Computed values

Li3BN2 (P42/mnm), holes by HSE06+SOC => thermopower S with 1e+18 carriers/cm³ at 300 K 681 uV/K, thermopower S with 1e+19 carriers/cm³ at 300 K 483 uV/K, thermopower S with 1e+20 carriers/cm³ at 300 K 285 uV/K, thermopower S with 1e+21 carriers/cm³ at 300 K 96 uV/K
Cs$_3$(B$_{12}$H$_{12}$)Br (R-3m, rhombohedral), holes by r2SCAN+SOC => thermopower S with 1e+18 carriers/cm³ at 300 K 713 uV/K, thermopower S with 1e+19 carriers/cm³ at 300 K 515 uV/K, thermopower S with 1e+20 carriers/cm³ at 300 K 317 uV/K, thermopower S with 1e+21 carriers/cm³ at 300 K 125 uV/K
Cs$_2$Hg$_3$S$_4$ (Ibam, orthorhombic), electrons by r2SCAN+SOC => thermopower S with 1e+18 carriers/cm³ at 300 K -351 uV/K, thermopower S with 1e+19 carriers/cm³ at 300 K -167 uV/K, thermopower S with 1e+20 carriers/cm³ at 300 K -48 uV/K
ErAgSi (P-62m, hexagonal), holes by r2SCAN+SOC (remark: The undoped crystal's own electrons and holes change the coefficient by 10 μV/K or more up to 10²¹ per cm³ at 300 K, up to 10²¹ at 600 K and up to 10²¹ at 900 K, and the second set's often at heavier doping and lower temperature too. Those values, of which some even have their sign reversed, hang on the overlap, and on giving electrons and holes the same relaxation time. r2SCAN can close a real gap. In the DFT code and without spin-orbit coupling, HSE06 gives these bands no gap) => thermopower S with 1e+18 carriers/cm³ at 300 K -15 uV/K, thermopower S with 1e+19 carriers/cm³ at 300 K -15 uV/K, thermopower S with 1e+20 carriers/cm³ at 300 K -13 uV/K, thermopower S with 1e+21 carriers/cm³ at 300 K 31 uV/K